Computed values

process e⁻ + SeO(OH) → SeO⁻ + OH (DEA, gas phase) by ωB97M-V//ωB97X-D3(BJ) (remark: not checked against measurements) → minimum energy thermochemically required for the reaction at 0 K 1.14 eV
gas-phase dissociative electron attachment e⁻ + MoCpH2 → MoCpH + H⁻ by CCSD(T)//ωB97X-D3(BJ) (remark: not checked against measurements; a ground state's spin is unsure) → minimum energy thermochemically required for the reaction at 0 K 2.02 eV
gas-phase dissociative electron attachment e⁻ + GeH3(iPr) → GeH2(iPr)⁻ + H by ωB97M-V//ωB97X-D3(BJ) (remark: not checked against measurements) → minimum energy thermochemically required for the reaction at 0 K 2.04 eV
the gas-phase dissociative electron attachment e⁻ + PdO → Pd⁻ + O by B2GP-PLYP-D3(BJ)//ωB97X-D3(BJ) (remark: not checked against measurements) → minimum energy thermochemically required for the reaction at 0 K 1.60 eV
gas-phase dissociative electron attachment e⁻ + SiMe3(OiPr) → SiMe3⁻ + OiPr by B2GP-PLYP-D3(BJ)//ωB97X-D3(BJ) (remark: not checked against measurements) → minimum energy thermochemically required for the reaction at 0 K 4.35 eV
e + AsOBr₃ → O + AsBr₃+ + 2e (dissociative ionization, gas phase) by CCSD(T)//ωB97X-D3(BJ) (remark: not checked against measurements) → minimum energy thermochemically required for the reaction at 0 K 12.91 eV
the gas-phase dissociative electron attachment e⁻ + RhCp(C2Me2) → Rh(C2Me2) + Cp⁻, C2Me2: 2-butyne by PBE0-D3(BJ)//ωB97X-D3(BJ) (remark: not checked against measurements) → minimum energy thermochemically required for the reaction at 0 K 1.99 eV
gas-phase ion-pair formation e⁻ + ScMe3 → ScMe2⁺ + CH3⁻ + e⁻ by r2SCAN-D4//ωB97X-D3(BJ) (remark: not checked against measurements) → minimum energy thermochemically required for the reaction at 0 K 8.78 eV
electron-induced dipolar dissociation of gaseous TiH₂Cl into H⁻ and TiHCl⁺ by B2GP-PLYP-D3(BJ)//ωB97X-D3(BJ) (remark: not checked against measurements) → minimum energy thermochemically required for the reaction at 0 K 9.75 eV
gas-phase dissociative electron attachment e⁻ + ZnCl(StBu) → ZnCl + StBu⁻ by r2SCAN-D4//ωB97X-D3(BJ) (remark: not checked against measurements) → minimum energy thermochemically required for the reaction at 0 K 1.38 eV
the gas-phase dissociative ionization e⁻ + Zn(EtCp)2 → Zn(EtCp) + EtCp⁺ + 2 e⁻ by ωB97M-V//ωB97X-D3(BJ) (remark: not checked against measurements; a ground state's spin is unsure) → minimum energy thermochemically required for the reaction at 0 K 10.47 eV
process e⁻ + InH₂(NH₂) → InH₂ + NH₂⁻ (dissociative attachment, gas phase) by r2SCAN-D4//ωB97X-D3(BJ) (remark: not checked against measurements) → minimum energy thermochemically required for the reaction at 0 K 2.54 eV
electron-induced dipolar dissociation of gaseous TeO₂Br into Br⁻ and TeO₂⁺ by r2SCAN-D4//ωB97X-D3(BJ) (remark: not checked against measurements) → minimum energy thermochemically required for the reaction at 0 K 8.39 eV
electron-induced dipolar dissociation of gaseous WI₂ into I⁻ and WI⁺ by ωB97M-V//ωB97X-D3(BJ) (remark: not checked against measurements) → minimum energy thermochemically required for the reaction at 0 K 7.83 eV
F⁺ fragment ion production via e⁻ + CoF(CO) → Co(CO) + F⁺ + 2e⁻ in the gas phase by CCSD(T)//ωB97X-D3(BJ) (remark: not checked against measurements) → minimum energy thermochemically required for the reaction at 0 K 22.89 eV
gas-phase dissociative ionization e⁻ + Al(iBu)Cl2 → AlCl2 + iBu⁺ (rearranged) + 2 e⁻ by r2SCAN-D4//ωB97X-D3(BJ) (remark: not checked against measurements) → minimum energy thermochemically required for the reaction at 0 K 9.59 eV